formula	case	theory	remark	result
α-cristobalite SiO2(101) surface with 4.9 single silanol groups/nm²	reaction Mg-O-H* + AlMe3 → Mg-O-AlMe2* + CH4 (next cycle's ligand exchange; following O-H* + MgCp2 → O-Mg(C5H5)* + CpH and then O-Mg(C5H5)* + H2O → O-Mg(OH)* + CpH; the grafted Mg is bonded to two O and one OH of the surface), 1.63 nm² cell	HSE06-D3(BJ)//r²SCAN+rVV10	the reference surface relaxed to a lower form; the starting fragment isn't quite the equation's; the surface rearranged as it relaxed	theoretical gap between the highest occupied and lowest unoccupied levels of the unreacted thin slab (surface states included) 6.62 eV; top of the slab's occupied states referenced to vacuum before the step -7.90 eV; E_LUMO − E_vac of the slab before reaction -1.29 eV; theoretical gap between the highest occupied and lowest unoccupied levels of the thin slab at the transition state (surface states included) 5.75 eV; theoretical gap between the highest occupied and lowest unoccupied levels of the reacted thin slab (surface states included, any gaseous product removed) 5.78 eV; post-reaction HOMO level of the slab relative to E_vac (any gaseous by-product removed) -7.17 eV
β-Si3N4(0001) slab capped with 6.0 OH/nm² and 6.0 NH/nm²	etch step (*N)Si(OH)3 + H2O(g) + H2O(g) → *NH + H2O(g) + Si(OH)4(g) (H2O breaking the last Si-N back bond, with a second H2O as the proton's relay; once the site has reacted with 2 H2O), 1.50 nm² cell	HSE06-D3(BJ)//r²SCAN+rVV10	one edge is a state of the slab's back; the reference surface relaxed to a lower form; the surface is metastable, as it has a lower form	theoretical gap between the highest occupied and lowest unoccupied levels of the thin slab before reaction, including surface states 5.02 eV; highest occupied orbital energy of the initial slab on the absolute vacuum scale -7.11 eV; vacuum-aligned LUMO level of the starting slab -2.09 eV; theoretical gap between the highest occupied and lowest unoccupied levels of the thin slab at the TS, including surface states 5.05 eV; theoretical electronic band gap of the thin slab model at the end of the step, including surface states, with any evolved gas removed 5.02 eV; E_HOMO of the reacted slab (E_vac = 0, any gas product removed) -7.07 eV